DFT results

| Compound | System | Method | Monoclinic angle [deg] | V/N_cation [Å³] |
|---|---|---|---|---|
| m-ZrO2 (space group P21/c) with substitutional Al at 6.25% of cation sites and Cl at 3.12% of anion sites | 0 GPa, Zr30Al2O62Cl2 quasirandom supercell, single configuration | r²SCAN+rVV10 | 98.8 | 35.45 |